Calculated properties

rhombohedral ordered Mg0.5Zn0.5O [R-3m, no. 166], Cu-on-Zn substitution, 1 in 7 by revPBE => net μ_spin per cell 1 μB, highest spin moment of any atom 0.591 μB
rhombohedral ScSbSe2Te [R3m, no. 160], isolated sheet, 1 layer by r²SCAN (remark: doubtful) => electron affinity 4.8 eV
cubic ordered LaZn0.5Hg0.5 [Fm-3m, no. 225] by SCAN => average DOS within approximately ±0.4 eV of the Fermi level 0.960 states/eV per atom
linnaeite (Co3S4) by r²SCAN (remark: doubtful: the cells may be in different spin or electronic states, so their differences needn't come from the stated change) => average DOS within approximately ±0.4 eV of the Fermi level 0.640 states/eV per atom
tetragonal NiCoFe [I4mm, no. 107], Al-on-Co substitution, 1 in 9 by r²SCAN (remark: doubtful: it includes the strain energy of another functional's geometry) => substitution energy E_sub -0.9 eV
rhombohedral ordered Hg0.5Zn0.5Te [R3m, no. 160], (11-20) facet, 11.3 Å film by DFT-LDA (remark: doubtful: it includes the strain energy of another functional's geometry) => E_surf 0.3 J m-2
monoclinic VTaO5 [P21/m, no. 11], isolated sheet, 2 layers by HSE => theoretical direct gap E_g,dir 3.700 eV
monoclinic Pb2SeSO6 [Pm, no. 6] by GGA-PBEsol => ε(0) 35
trigonal GaInSSe [P3m1, no. 156], neutral vacancy on the In sublattice (next to 1 In and 3 S), 48-atom cell by PBE+D3(BJ) => average outward movement of the atoms coordinating the defect site -0.778 Å, largest host-atom relaxation distance 1.367 Å
body-centered cubic Au, (111) facet, 8.6 Å film by GGA-PBE => ⟨d_NN⟩ 2.766 Å, z_max − z_min of the slab's atomic positions 6.973 Å, shortest interatomic distance d_min 2.737 Å
tetragonal Li2ClF [P4/mmm, no. 123], (110) facet, 7.1 Å film by r2SCAN+D3(BJ) => ionization potential 7.8 eV
monoclinic Zr2PbMgS6 [Pm, no. 6] by GGA-PBEsol => lattice parameter a 4.325 Å, unit-cell edge length b 9.963 Å, lattice constant c 6.290 Å
tetragonal Hf2Ti3C2N3 [I4/mmm, no. 139] by SCAN => average DOS within approximately ±0.4 eV of the Fermi level 0.332 states/eV per atom
NbVO5 [Cm], (010) surface, 9.3 Å film by PET-MAD-S 1.6 (machine-learned potential) => E_surf 0.7 J m-2
orthorhombic InY3N4 [Cmmm, no. 65], neutral O at an interstitial site, 32-atom cell, from the pure elements by MACE-MPA-0 (machine-learned potential) => E_form 0.0 eV
hexagonal MoTe2, isolated sheet, 3 layers by rVV10 => energy of cleavage 0.5 J m-2